Simulation summary

According to r²SCAN+D3(BJ)-ATM, hexagonal KLaO2 in P63/mmc, no. 194 has a theoretical width of the largest electronic gap close to E_F of 4.238 eV and a theoretical HOMO-LUMO gap of 4.238 eV.
At the LDA+U level, S at the O position (SO) (2-fold site) in orthorhombic UPbO4 in Pbcm, no. 57 (6.25% S doping) shows a theoretical width of the largest electronic gap close to E_F of 2.101 eV and a theoretical HOMO-LUMO gap of 2.101 eV.